Ni5Mn2Sb (I4/mmm) was studied in DFT (PBEsol), where its density of states within about 0.2 eV of the Fermi level equals 0.778 states/eV per atom and its largest spin moment on one atom equals 2.931 μB.

PdPtSi₂ (P2₁/m, monoclinic) (+1.2% biaxial strain in the (010) plane) was studied in optB88-vdW, where its density of states within about 0.2 eV of the Fermi level equals 0.265 states/eV per atom, its energy relative to the unstrained cell equals 2.644 meV/atom and its mean in-plane stress, positive in tension equals 2.206 GPa.

SnAu₂Ag (Cmc2₁, orthorhombic) was studied in DFT (PBEsol) (remark: doubtful), where its density of states within about 0.2 eV of the Fermi level equals 0.367 states/eV per atom.

Within HSE06 hybrid DFT, Nb₂Zr₂C₃ (C2/m, monoclinic) is found to have a density of states within about 0.2 eV of the Fermi level of 0.249 states/eV per atom.